amorphous InGaZnO4 with a low mass density of 4.75 g cm⁻³, Zn atom (bonded to 4 O; 2.74 Å from the defect) at interstitial H (charge +1; as a hydroxyl; nearest metals Zn at 2.4 Å, Ga at 2.5 Å, Zn at 2.7 Å, Zn at 3.3 Å and Zn at 3.3 Å) by DFT (r2SCAN) (remark: not checked against measurements; a learned potential made the glass; includes a lasting rearrangement of the glass; without the cell's charged background, about 0.2 eV higher per unit of positive charge; with the core hole its sign may differ) -> initial-state Zn 1s core-level shift (CLS) from the mean Zn binding energy in the defect-free film -0.53 eV, initial-state Zn 1s core-level binding energy shift relative to the same atom in the defect-free structure 0.24 eV